Computed values

r2SCAN meta-GGA run on Rh2 Sn2 Ti1 (Pmmn), neutral tin vacancy (V_Sn), in the tin-rich limit finished: energy of formation = 1.59 eV
r2SCAN meta-GGA run on ordered Ta0.75Nb0.25C (Pm-3m), neutral carbon vacancy (V_C), in the carbon-rich limit finished: energy of formation = 0.30 eV
r2SCAN meta-GGA run on InAlS3 (P61), neutral Al vacancy, Al-rich finished: energy of formation = 5.58 eV
r2SCAN meta-GGA run on Ag6GeO4(SeO4) (I41/amd), neutral Ag vacancy, Ag-rich finished: energy of formation = 0.81 eV
r2SCAN+rVV10 run on Hg1 Rb2 Sn1 Te4 (I-42m), neutral mercury vacancy (V_Hg), in the mercury-rich limit finished: energy of formation = 1.95 eV
r2SCAN meta-GGA run on YWN2 (P-1), neutral N vacancy, N-rich finished: energy of formation = 2.98 eV
r2SCAN meta-GGA run on YMg2Pt (Cmcm), neutral Mg vacancy, Mg-rich finished: energy of formation = 1.70 eV
r2SCAN meta-GGA run on Al1 Pd1 Zr1 (Amm2), neutral aluminum vacancy (V_Al), in the aluminum-rich limit finished: energy of formation = 2.83 eV
r2SCAN+rVV10 run on ordered Mg0.5Hg0.5Se (Pmn2_1), neutral magnesium vacancy (V_Mg), in the magnesium-rich limit finished: energy of formation = 4.62 eV
r2SCAN meta-GGA run on Be2 Rh7 Th3 (R-3m), neutral thorium vacancy (V_Th), in the thorium-rich limit finished: energy of formation = 1.15 eV
r2SCAN meta-GGA run on Cr2 Ge1 O6 (P4_2/mnm), neutral germanium vacancy (V_Ge), in the germanium-rich limit finished: energy of formation = 7.24 eV
r2SCAN meta-GGA run on Fe1 Pt5 (Cmmm), neutral iron vacancy (V_Fe), in the iron-rich limit finished: energy of formation = 1.79 eV
r2SCAN meta-GGA run on As4 K2 Zn5 (Cmcm), neutral zinc vacancy (V_Zn), in the zinc-rich limit finished: energy of formation = 1.18 eV
r2SCAN meta-GGA run on Au1 In1 Sr1 (Pnma), neutral strontium vacancy (V_Sr), in the strontium-rich limit finished: energy of formation = 2.36 eV
r2SCAN meta-GGA run on Pd9 Ti2 Y1 (P4/mmm), neutral palladium vacancy (V_Pd), in the palladium-rich limit finished: energy of formation = 1.55 eV
r2SCAN meta-GGA run on ecandrewsite (zinc metatitanate), neutral oxygen vacancy (V_O), in the oxygen-rich limit finished: energy of formation = 5.42 eV
r2SCAN meta-GGA run on O10 Sn3 Ti2 (Cmm2), neutral titanium vacancy (V_Ti), in the titanium-rich limit finished: energy of formation = 14.95 eV
r2SCAN+rVV10 run on Cu2 In1 Te3 (Cc), neutral tellurium vacancy (V_Te), in the tellurium-rich limit finished: energy of formation = 2.33 eV
r2SCAN meta-GGA run on Cd1 La1 O1 (P4/nmm), neutral oxygen vacancy (V_O), in the oxygen-rich limit finished: energy of formation = 6.43 eV
r2SCAN meta-GGA run on C3 N4 Zr8 (C2/m), neutral nitrogen vacancy (V_N), in the nitrogen-rich limit finished: energy of formation = 3.54 eV
r2SCAN meta-GGA run on ordered Zr0.75Ti0.25C (R-3m), neutral carbon vacancy (V_C), in the carbon-rich limit finished: energy of formation = 0.80 eV
r2SCAN meta-GGA run on Ge1 Pt1 Zn1 (F-43m), neutral zinc vacancy (V_Zn), in the zinc-rich limit finished: energy of formation = 1.00 eV
r2SCAN meta-GGA run on In1 Ni2 Y1 (Pmma), neutral nickel vacancy (V_Ni), in the nickel-rich limit finished: energy of formation = 0.79 eV
r2SCAN meta-GGA run on HfW2O8 (hafnium tungstate) (P2_13), neutral tungsten vacancy (V_W), in the tungsten-rich limit finished: energy of formation = 13.07 eV